Computed values

Task: estimate the SevenNet-l3i5 (machine-learned potential) result for Sr2TiSnO6 [Fm-3m].
Answer: volume per atom 13.1 Å^3/atom

Task: estimate the PET-OMat-S (machine-learned potential) result for ScVIr6 [P4/mmm].
Answer: volume per atom 14.7 Å^3/atom

Q: What does DFT (PBEsol) give for HfAs [Cmcm]?
A: The volume per atom is 18.8 Å^3/atom.

Task: estimate the CHGNet 0.3.0 (machine-learned potential) result for CuAg2Ni3O6 [C2/m].
Answer: volume per atom 11.7 Å^3/atom